DFT results

Q: What does SG4 give for MgInBi (F-43m)?
A: The longitudinal sound speed in the polycrystalline material is 2.957 km/s, the isotropic aggregate V$_S$ is 1.434 km/s and the Debye temperature from elastic wave velocities is 157.1 K.